DFT results

Formula	Case	Method	Remark	Log10 of the uptake rate on Ru(0001) over that on Al2O3 (250 °C)
bare Ru(0001) as against amorphous Al$_2$O$_3$ with 7.2 × 10¹⁴ OH/cm²	initial uptake of isopropoxodimethylaluminium after the inhibitor acetic acid (100 Pa; a layer with a one-molecule gap in each cell wherever it stays), under 10 Pa of precursor	transition-state theory on r²SCAN+rVV10 (no better than guessing on published processes)	this method missed its lab check on sticking probabilities; first steps on ideal surfaces, not a film's selectivity; one patch of a glass that a learned potential made; the slab has a lower form; this approach missed its lab check on selectivity; uptake on Al2O3 may be too low; uptake on Ru(0001) may be too low	6.7